compound  space group  system  theory  remark  conduction band minimum below the vacuum level [eV]
tetragonal ZrOS  -  (100)-oriented surface, 3.6 Å thin film  HSE06@PBE  -  3.72
BaAl2Te4  I422  (100) surface, 8.5 Å film  HSE06  -  3.14
Ga2AsSb  #156  (11-20)-oriented surface, 8.5 Å thin film  HSE06  -  3.63
ZnHg2S2Se  #156  (11-20)-oriented surface, 10.4 Å thin film  PBE+D3(BJ)  -  4.77
SnSiO4  #31  (100)-oriented surface, 8.9 Å thin film  PBE  -  5.77
Bi2Sb2S3Te2Se  #8  two-dimensional structure, 1-layer  HSE06@PBE  doubtful  4.09
GaAlP2  #156  (11-20)-oriented surface, 3.9 Å thin film  PBEsol  -  3.73
Al3In3P3Sb2As  #157  (10-10)-oriented surface, 12.6 Å thin film  PBE  -  3.97
Al2TeSe  #160  two-dimensional structure, 2L  PBE+D3(BJ)  doubtful  4.02
ZrHfO4  #14  (001)-oriented surface, 10.8 Å thin film  PBE  -  2.97
chalcopyrite-type SnZnSb2  -  (110)-oriented surface, 8.9 Å thin film  r2SCAN  -  4.48
GaCu2ScO4  #164  (11-20)-oriented surface, 7.7 Å thin film  LDA  -  3.85